DFT results

PbCd2Te3 in #31 by r²SCAN → E_form -0.5 eV atom⁻¹
ScGaO3 in #54 by HSE06 → E_form -2.8 eV atom⁻¹
Mg4Co3PtSb4 in P-43m by r²SCAN+rVV10 (remark: doubtful: it includes the strain energy of another functional's geometry) → E_form -0.3 eV atom⁻¹
TlMgInI2Br4 in C2 by TM → E_form -1.1 eV atom⁻¹
BaMgAgBi in #216 by TM → E_form -0.3 eV atom⁻¹
LiRuBi2O6 in #146 by HSE06 (remark: not the ground state) → E_form -1.2 eV atom⁻¹
NbRhNi in I4mm by HSE06 (remark: doubtful: it includes the strain energy of another functional's geometry) → E_form -0.4 eV atom⁻¹
Sr4PoS3 in Pm-3m by PET-MAD-S 1.6 (machine-learned potential) → E_form -2.2 eV atom⁻¹
TlLaTe2 in #160 by PET-MAD-S 1.6 (machine-learned potential) → E_form -1.3 eV atom⁻¹
ZnGaAlS3O in P1 by r²SCAN → E_form -1.3 eV atom⁻¹
CoS in F-43m by MACE-MPA-0 (machine-learned potential) → E_form -0.4 eV atom⁻¹ [experiment: CoS (P63/mmc): formation enthalpy -80.8 kJ/mol (298 K)]
ordered Ta0.75Nb0.25W in #123 by PET-OMAD-S (machine-learned potential) → E_form -0.1 eV atom⁻¹